DFT results

AgIn8 in I4/mmm, no. 139, (100)-oriented surface, 4.9 Å slab; GGA-PBEsol (remark: doubtful); mean density of states in a window of roughly ±0.2 eV centred on EF: 0.752 states/eV per atom
BaAl2Ge2 in I4/mmm, no. 139, (100)-oriented surface, 6.4 Å slab; GGA-PBEsol; workfunction: 3.86 eV
MgAg3Ga3 in R-3, no. 148; GGA-PBEsol; ΔEf: -0.07 eV per atom
Rh2Cu5 in P-1, no. 2; r²SCAN+SOC; mean density of states in a window of roughly ±0.4 eV centred on EF: 0.913 states/eV per atom